Computed values

diamond cubic Si (space group Fd-3m), C on Si's site next to interstitial H, in its lowest form at each charge by HSE06 => ΔV_rel (q = -1, EF = EV) -12.1 Å^3, relaxation volume of the defect with charge -1, electron chemical potential at the CBM -9.3 Å^3, strain derivative of the defect formation energy, dE_f/dε, for biaxial tension in the (001) plane, q = -1, EF at the VBM 93 meV/%, dE_f/dε for uniaxial stress ∥ [110] (ε > 0 in tension, q = -1, EF = E_VBM, min. over orientations) -30 meV/%, formation energy change per unit tensile strain under [110] uniaxial stress, highest value over orientations, q = -1, EF at the valence band maximum 118 meV/%
an isolated pair of neutral Rb and Re atoms, lowest electronic state found, relative to the separate atoms by scalar-relativistic ωB97M-V (remark: not checked against measurements; lacks spin-orbit coupling, which matters here) => E_int at R = 1.1 Å 146.8 eV, E_int at R = 1.2 Å 95.35 eV, E_int at R = 1.3 Å 62.92 eV, E_int at R = 1.4 Å 42.08 eV, E_int at R = 1.5 Å 28.10 eV, E_int at R = 1.6 Å 18.66 eV
L12 LaTl3 (space group Pm-3m), r2SCAN structure by LAK => ballistic-limit conductance per cross-sectional area, current crossing the (001) plane 0.553 ×10¹⁵ S/m², ballistic-limit conductance per cross-sectional area, current crossing the (110) plane 0.561 ×10¹⁵ S/m², ballistic-limit conductance per cross-sectional area, current crossing the (111) plane 0.552 ×10¹⁵ S/m²
amorphous SiO2 with 4.1 OH per nm², etch step (*O)SiF3 + COF2(g) → *OCOF + SiF4(g) (COF2 breaking the last Si-O back bond; once the site has reacted with 2 HF), at the Si that starts bonded to F at 1.56, F at 1.57, F at 1.57 and O at 1.60 Å, whose 1.60 Å bond breaks, 1.45 nm² cell by rev-vdW-DF2//r2SCAN+rVV10 (remark: not checked against measurements; a better way to the gas may need less; one patch of a glass that a learned potential made; one site of one small amorphous model; the surface is metastable, as it has a lower form) => desorption energy of the gas-phase product 0.24 eV